DFT results

Compound & Symmetry & Theory & Computed energy gap [eV] \\
\hline
Hg$_4$Te$_3$Se & Pmn2$_1$ & HSE06 hybrid DFT & 0.00 \\
YAl4 & Imma & r2SCAN meta-GGA & 0.00 \\
NaInI$_4$ & P2$_1$/c & HSE06 hybrid DFT & 3.27 \\
CrFeRuGe & F-43m & HSE06 hybrid DFT & 0.00 \\
La$_4$SnTeSe$_2$ & Imma & HSE06 hybrid DFT & 0.00 \\
C28H10F10 & P-1 & HSE06 hybrid DFT & 3.20 \\
FeSnIrO$_6$ & P$\bar{3}$1c & HSE06 hybrid DFT & 0.85 \\
CaAl$_{11}$ & I4$_1$/amd & r2SCAN meta-GGA & 0.00 \\